Calculations on La$_2$RuPt (space group P4/mmm) with r²SCAN yield a bulk modulus of 96 GPa.
Calculations on Ca$_8$Zn$_4$Ge$_5$Si$_3$O$_{28}$ (space group P1) with r²SCAN yield an energy above the ground-state hull of 3 meV per atom, a cohesion energy of 5.44 eV per atom and a mass per unit volume of 3.98 g cm⁻³.
Calculations on MnPd5Pt6 (space group Immm) with r²SCAN yield a normalized volume derivative of the magnetic moment, (V/M)(dM/dV) of 0.85 and a K of 217 GPa.
With r²SCAN shifted to the HSE06 gap + spin-orbit coupling, we obtain for K2Mg2BiSb (space group P4mm) a computed E$_{onset}$ − E$_g$ of 0.21 eV, an E$_{onset}$ (direct absorption, α = 10/μm) of 2.24 eV, a direct optical absorption coefficient α at λ = 589 nm of 6.1 per μm and a η$_{max}$ of an ideal 0.5 μm thick solar cell (direct transitions only) of 27.4 %.
Calculations on NaZnSiO4H (space group P2_12_12_1, No. 19) with r²SCAN yield an electron DOS effective mass of 0.45 m0, an effective density of states in the conduction band at 300 K of 7.7e+18 cm^-3, an energy separation between the two lowest conduction bands of 1.88 eV, a hole effective mass of 3.2 m0, an effective hole mass for density of states calculations of 4.1 m0 and an effective valence band density of states (300 K) of 2.1e+20 cm^-3.
With r²SCAN, we obtain for Mg$_2$Nb$_2$O$_7$ (space group C2/m) an electron DOS effective mass of 2.5 m0, an effective density of states in the conduction band at 300 K of 9.7e+19 cm^-3, an energy separation between the two lowest conduction bands of 0.54 eV, a hole effective mass of 1.7 m0, an effective hole mass for density of states calculations of 2.0 m0 and an effective valence band density of states (300 K) of 7.1e+19 cm^-3.
With r²SCAN, we obtain for Heusler Co$_2$VAl an Im ε$_{inter}$ at ħω = 3 eV of 27 and an Im ε$_{inter}$ at ħω = 5 eV of 5.3.
With r²SCAN, we obtain for Ti$_4$FeIr (space group P4/mmm) a ⟨ε$_2$^inter⟩ (800–2500 nm) of 32.
With r²SCAN, we obtain for Mg$_4$Pd$_{15}$Te (space group P4/mmm) a closest Mg–Pd contact distance of 2.77 Å, a shortest Pd–Pd distance of 2.77 Å and a closest Pd–Te contact distance of 2.80 Å.
With r²SCAN, we obtain for ScHf$_2$Ga$_2$ (space group P4/mbm) an unsigned on-site spin magnetic moment (Sc, w/ SOC) of 0.24 μB and a total m$_s$ (with SOC) of 0.96 μB per formula unit.
With r²SCAN+rVV10 shifted to the HSE06 gap, we obtain for LaBiS$_3$ (space group P2$_1$/m) a long-wavelength refractive index of 3.00, a high-frequency dielectric constant of 9.00, a refractive index at a wavelength of 589 nm of 3.46, an optical birefringence (λ → ∞) of 0.084, an optical birefringence at 589 nm of 0.143 and an E$_{onset}$ (direct absorption, α = 1/μm) of 2.05 eV.
With r²SCAN, we obtain for RbPt$_3$ (space group Pmmn) a mean atomic volume of 27.0 Å3/atom.
Calculations on C$_5$H$_6$O$_7$U (space group P2$_1$) with r²SCAN+rVV10 yield a closest H–O contact distance of 0.99 Å, a closest H–C contact distance of 1.09 Å, a closest C–O contact distance of 1.25 Å and a closest U–O contact distance of 1.77 Å.
Calculations on Rb$_2$VCl$_4$F (space group P4/mmm) with HSE06 yield a computed minimum direct band gap of 3.23 eV.
Calculations on Ag$_2$HgGeTe$_2$S$_2$ (space group C2) with r²SCAN+rVV10 yield a 4p-projected electron count per Ge site in the occupied bands of 2.3, a 5s-projected electron count per Te site in the occupied bands of 1.8, an occupied Te 5s band center relative to the valence band maximum of -11.24 eV, a 5p-projected electron count per Te site in the occupied bands of 4.5, an occupied Te 5p band center relative to the valence band maximum of -2.60 eV and a 3p-projected electron count per S site in the occupied bands of 4.8.
With r²SCAN shifted to the HSE06 gap, we obtain for CoAl$_2$Cr$_3$S$_8$ (space group R3m) a n$_{⊥c}$ (λ = 589 nm) of 3.23 and a RI at 589 nm (along c) of 3.15.